DFT results

Ca4BiSb3O14 (C2/m); HSE; energy of mixing from Ca2Bi2O7 and Ca2Sb2O7 in the Imma structure: 10.62 meV/atom
Bi3 Ca4 O14 Sb1 (C2/m, No. 12); SOGGA11; energy of mixing from Ca2Bi2O7 and Ca2Sb2O7 in the Imma structure: 8.199 meV/atom